Calculated properties

Ta2Mn (I4/mmm) / r2SCAN meta-GGA (remark: metallic, and in good metals electrons carry most of the heat) / bulk modulus divided by modulus of rigidity: 2.13 / speed of longitudinal sound waves: 5.07 km/s / vt: 2.73 km/s / mean sound speed: 3.05 km/s / characteristic Debye temperature Θ: 364 K / minimal lattice thermal conductivity (k_min): 0.94 W m-1 K-1
CsK2Au3 (P4/mmm) / r2SCAN meta-GGA / electron DOS mass mde: 0.54 m_0 / effective density of states at the conduction band edge at 300 K: 9.9e+18 per cm³ / CB1–CB2 separation: 1.04 eV / effective mass (holes): 0.17 m_0 / m*_DOS,h: 0.16 m_0 / effective density of states at the valence band edge at 300 K: 1.6e+18 per cm³
Ca2La3Sn3 (P6_3/mcm) / r2SCAN meta-GGA / cell volume per atom: 33.5 Å³/atom
Ag5F (Cm) / r2SCAN meta-GGA / average Bader volume of Ag: 17.5 Å^3 / average Bader volume of F: 11.2 Å^3
SrPdBi (Pnma) / r²SCAN+rVV10 / E_f: -0.83 eV atom⁻¹
Na3Ca3AlP4 (P6_3mc) / r2SCAN meta-GGA / elastic modulus c11: 80.6 GPa / elastic modulus c12: 31.6 GPa / elastic modulus c13: 21.3 GPa / elastic modulus c33: 94.8 GPa / elastic modulus c44: 24.3 GPa
ZrNi4Ag (F-43m) / r2SCAN meta-GGA / L*: 82 / a*: 3 / CIELAB b*: 9 / CIELAB chroma: 9
LaScNi2Ga2 (P-3m1) / r2SCAN meta-GGA / bulk modulus B: 93 GPa
RuRh3 (P4/mmm), 99Ru Mössbauer effect / r2SCAN meta-GGA / Ru IS vs. Ru metal: -0.03 mm/s / nuclear quadrupole coupling constant of ruthenium: -0.07 mm/s / electric field gradient Vzz at Ru: -0.95 ×10²¹ V/m² / Ru quadrupolar asymmetry parameter ηQ: 0.00
CaCuZn4 (Pmma) / r2SCAN meta-GGA / average Bader volume of Ca: 13.9 Å^3 / average Bader volume of Cu: 15.5 Å^3 / average Bader volume of Zn: 18.1 Å^3
HfTaFe (I4mm) / r2SCAN meta-GGA / DOS at EF with SOC: 0.70 per eV per atom / cohesive energy with SOC: 6.09 eV atom⁻¹
aphthitalite (tripotassium sodium disulfate) / r2SCAN meta-GGA / magnitude of CQ(S): 2.55 MHz / highest-frequency S NQR line: 1.27 MHz